Simulation summary

## hydrogen loss from adsorbed CH₃CH₂OH (CH₃CH₂OH* → CH₃CH₂O* + H*) on the Ru(0001) slab carrying 1.9 preadsorbed C5H4Me groups per nm², periodic surface cell of 1.59 square nanometres
harmonic transition-state theory on optB88-vdW//rev-vdW-DF2 results
remark: the same calculation in rev-vdW-DF2 missed its lab check on clean surfaces' barriers; any barrier to entering the layer is left out
log10(s_r) at 300 °C, with s_r the reactive sticking coefficient without blocking by the layer: -0.4

## the reaction BH3* → BH2* + H* on Ir(111) precovered with 1.9 hfac per nm², 1.61 nm² cell, hfac: hexafluoroacetylacetonate
harmonic transition-state theory on RPBE//rev-vdW-DF2 results
remark: any barrier to entering the layer is left out; no saddle was found on the path
log10(s_r) at 300 °C, with s_r the reactive sticking coefficient without blocking by the layer: 0.0

## reaction AlH3(N(CH3)3)* → AlH3* + N(CH3)3* on Mo(110) precovered with 2.3 (Cp) per nm², periodic surface cell of 1.75 square nanometres
harmonic transition-state theory on r²SCAN+rVV10//rev-vdW-DF2 results
remark: the same calculation in rev-vdW-DF2 missed its lab check on clean surfaces' barriers; may be too fast, as any rise to the separated fragments isn't counted
log10(s_r) at 300 °C, with s_r the reactive sticking coefficient without blocking by the layer: 0.0

## reaction Rh(acac)(CO)2* → Rh(CO)2* + acac* on Rh(211) precovered with 1.7 acac per nm², 1.78 nm² cell, acac: acetylacetonate
harmonic transition-state theory on RPBE//rev-vdW-DF2 results
remark: any barrier to entering the layer is left out; may be too fast, as any rise to the separated fragments isn't counted
log10(s_r) at 300 °C, with s_r the reactive sticking coefficient without blocking by the layer: -14.4

## Cl transfer to the surface (Al(CH₃)₂Cl* → Al(CH₃)₂* + Cl*) on the Al-terminated RuAl(100) slab with a preadsorbed F layer of 13.0 atoms nm⁻², periodic surface cell of 1.07 square nanometres
harmonic transition-state theory on rev-vdW-DF2 results
remark: this method missed its lab check on clean surfaces' barriers; the layer rearranges into a higher form than its reference, and a lower one may exist; any barrier to entering the layer is left out; may be too fast, as any rise to the separated fragments isn't counted
log10(s_r) at 300 °C, with s_r the reactive sticking coefficient without blocking by the layer: 0.0

## the reaction C2H2* → 2 CH* on Si-terminated Mo3Si(110) precovered with 11.8 N per nm², 1.35 nm² cell
harmonic transition-state theory on r²SCAN+rVV10//rev-vdW-DF2 results
remark: the same calculation in rev-vdW-DF2 missed its lab check on clean surfaces' barriers; the layer has a lower arrangement that the search missed; the surface itself rearranges; the layer rearranges into a lower form than its reference; may include a further rebuilding of the surface; any barrier to entering the layer is left out
log10(s_r) at 300 °C, with s_r the reactive sticking coefficient without blocking by the layer: 0.0